formula	symmetry	case	method	remark	result
Hf3V2Se9Te	P3m1	neutral O interstitial, 45-atom cell	r²SCAN+D3(BJ)	-	density of states within about 0.4 eV of the Fermi level 0.338 states/eV per atom; spin polarisation near the Fermi level 63.97 %; net spin moment of the cell 7.975 μB; largest spin moment on one atom 1.756 μB
Mo2P3	Amm2	-	r²SCAN+D3(BJ)-ATM	-	density of states within about 0.4 eV of the Fermi level 0.204 states/eV per atom
Ga₂In₅As₂Sb₅	R3m, #160	neutral Va_Sb (site 2 of 5), 42-atom supercell	r²SCAN+D3(BJ)-ATM	-	density of states within about 0.4 eV of the Fermi level 0.205 states/eV per atom
Ge5Si2C	Pm	Al substituting for Ge (site 4 of 5), 10% Al	N12	-	density of states within about 0.4 eV of the Fermi level 0.186 states/eV per atom
CaPd4Au8	C2/m	neutral O interstitial, 26-atom cell	r²SCAN+rVV10	doubtful	density of states within about 0.4 eV of the Fermi level 0.353 states/eV per atom
NiRh₄La₂As₃	C222, #21	Ge_As (4-fold site), 1 in every 9 substituted	AM05	-	density of states within about 0.4 eV of the Fermi level 0.852 states/eV per atom; spin polarisation near the Fermi level -4.06 %; net spin moment of the cell 0.880 μB; largest spin moment on one atom 0.204 μB
FeNb₄P	P4/mcc, #124	-	DFT-HSE06	-	density of states within about 0.4 eV of the Fermi level 0.646 states/eV per atom
SnTi₃C	Cmcm, #63	neutral Va_Sn, 30-atom supercell	HISS	-	density of states within about 0.4 eV of the Fermi level 0.500 states/eV per atom
Pt₂CoSi₃	P2₁/m, #11	-	HSEsol	-	density of states within about 0.4 eV of the Fermi level 0.176 states/eV per atom
Ti₄N	Pm3̄m, #221	neutral Va_Ti (12-fold site), 35-atom supercell	DFT-r2SCAN	-	density of states within about 0.4 eV of the Fermi level 0.914 states/eV per atom
Ni₃CaSi₂	P6/mmm, #191	-	r²SCAN+rVV10	-	density of states within about 0.4 eV of the Fermi level 0.532 states/eV per atom
ZnBa₄	I4/m, #87	-	DFT-r2SCAN	-	density of states within about 0.4 eV of the Fermi level 1.153 states/eV per atom
Sn₃InRh₄La₂	P4̄m2, #115	neutral Inᵢ, 30-atom supercell	DFT-HSE06	-	density of states within about 0.4 eV of the Fermi level 0.432 states/eV per atom
RuCaBN	P4/nmm, #129	-	DFT-HSE06	-	density of states within about 0.4 eV of the Fermi level 0.382 states/eV per atom
RhNb	P4/mmm, #123	In_Nb, 6.25% In substitution	DFT-r2SCAN	-	density of states within about 0.4 eV of the Fermi level 0.794 states/eV per atom
Mo₂TiWTe₈	P6̄m2, #187	-	rev-vdW-DF2	-	density of states within about 0.4 eV of the Fermi level 0.276 states/eV per atom
CoMnO3	R-3	V substituting for Mn, 1 in 8	DFT-PBEsol	-	density of states within about 0.4 eV of the Fermi level 0.524 states/eV per atom; spin polarisation near the Fermi level -83.81 %; net spin moment of the cell 2 μB; largest spin moment on one atom 2.357 μB
Ti2TaNi2Al5	P4/mbm	neutral Ta-on-Ni antisite, 40-atom cell	DFT-r2SCAN	-	density of states within about 0.4 eV of the Fermi level 0.574 states/eV per atom
BaRh2In9	P6/mmm	Hg substituting for In (10-fold site), 1 in 18	DFT (LDA)	-	density of states within about 0.4 eV of the Fermi level 0.301 states/eV per atom
AlCuNiCo	F4̄3m, #216	Sn_Al, 1 in every 8 substituted	SCAN	-	density of states within about 0.4 eV of the Fermi level 0.722 states/eV per atom
Mo₂W₃NbC₃	P3m1, #156	neutral Va_W (site 3 of 3), 36-atom supercell	DFT-r2SCAN	-	density of states within about 0.4 eV of the Fermi level 0.416 states/eV per atom
WGe₂	I4/mmm, #139	As_Ge, 1 in every 18 substituted	DFT-PBEsol	-	density of states within about 0.4 eV of the Fermi level 0.280 states/eV per atom
ZnTi₅Sb₂	I4/mcm, #140	-	DFT-HSE06	-	density of states within about 0.4 eV of the Fermi level 0.581 states/eV per atom
V4C3Si	P63/mmc	Ta substituting for V (6-fold site), 4.17% Ta	optB88-vdW	-	density of states within about 0.4 eV of the Fermi level 0.630 states/eV per atom